Q: What does r2SCAN meta-GGA give for Ti4NbMn in C2/m?
A: The E_f is 0.0 eV per atom.

Q: What does r2SCAN+rVV10 give for RbFe2Te3 in Cmcm?
A: The E_f is -0.5 eV per atom.

Q: What does r2SCAN meta-GGA give for Ba2MgAl in Imm2?
A: The E_f is -0.1 eV per atom.

Task: estimate the r2SCAN meta-GGA result for Ti4Ru3Pd in Pmmm.
Answer: E_f -0.7 eV per atom

Q: What does r2SCAN meta-GGA give for CoAl2 in I4/mmm?
A: The E_f is -0.4 eV per atom.

Task: estimate the r2SCAN+U result for akatoreite (Mn9Al2Si8O24(OH)8).
Answer: E_f -2.4 eV per atom

Q: What does r2SCAN meta-GGA give for Y2RhPd3Ge4 in P-4m2?
A: The E_f is -0.8 eV per atom.

Task: estimate the r2SCAN+rVV10 result for Na2PmHoSe4 in P2/m.
Answer: E_f -2.0 eV per atom

Task: estimate the r2SCAN meta-GGA result for SrAuGe in P63/mmc.
Answer: E_f -0.7 eV per atom

Q: What does r2SCAN meta-GGA give for Na2ZnAsH in P21/m?
A: The E_f is -0.4 eV per atom.

Task: estimate the r2SCAN+U result for NaNiAlF6 in P42nm.
Answer: E_f -3.2 eV per atom

Q: What does r2SCAN meta-GGA give for Ba2CuIn3 in Cm?
A: The E_f is -0.4 eV per atom.

Q: What does r2SCAN meta-GGA give for La2Au4Al3Ge in P-4m2?
A: The E_f is -0.8 eV per atom.

Q: What does r2SCAN meta-GGA give for Mn2BiTe in P-6m2?
A: The E_f is -0.2 eV per atom.

Task: estimate the r2SCAN+rVV10 result for C19H13N in P-1.
Answer: E_f 0.0 eV per atom

Task: estimate the r2SCAN meta-GGA result for SrAu12 in I4/mmm.
Answer: E_f -0.2 eV per atom

Q: What does r2SCAN+rVV10 give for Sr2Si2Se5 in P21/c?
A: The E_f is -1.4 eV per atom.

Q: What does r2SCAN meta-GGA give for NaHg5 in Cmmm?
A: The E_f is -0.2 eV per atom.

Q: What does r2SCAN meta-GGA give for Zr3CTe3 in P21/m?
A: The E_f is -1.0 eV per atom.

Q: What does r2SCAN+rVV10 give for Gd2H2IBr3 in P3m1?
A: The E_f is -1.6 eV per atom.

Q: What does r2SCAN+rVV10 give for Sn6Br5Cl7 in Amm2?
A: The E_f is -1.0 eV per atom.

Q: What does r2SCAN meta-GGA give for Nb3O7F in Cmmm?
A: The E_f is -2.9 eV per atom.

Task: estimate the r2SCAN+U+rVV10 result for PbMoBr6 in C2/m.
Answer: E_f -0.8 eV per atom

Q: What does r2SCAN+rVV10 give for Cs5V2S6 in C2/c?
A: The E_f is -1.4 eV per atom.

Task: estimate the r2SCAN meta-GGA result for Sc4GaC2As in P-6m2.
Answer: E_f -0.8 eV per atom

Q: What does r2SCAN meta-GGA give for Ba8Ag3Au2 in Cmmm?
A: The E_f is -0.3 eV per atom.

Task: estimate the r2SCAN meta-GGA result for Zr5Co2Cu in I4/mcm.
Answer: E_f -0.1 eV per atom

Q: What does r2SCAN meta-GGA give for MnRh8Pt2 in C2/m?
A: The E_f is -0.1 eV per atom.

Q: What does r2SCAN+U+rVV10 give for RbZnTiCl6 in C2?
A: The E_f is -1.8 eV per atom.

Q: What does r2SCAN meta-GGA give for SrIr2Zn5 in Immm?
A: The E_f is -0.3 eV per atom.

Q: What does r2SCAN meta-GGA give for KAgH2 in I-42d?
A: The E_f is -0.1 eV per atom.

Q: What does r2SCAN meta-GGA give for TiNb6In in Pm-3?
A: The E_f is -0.1 eV per atom.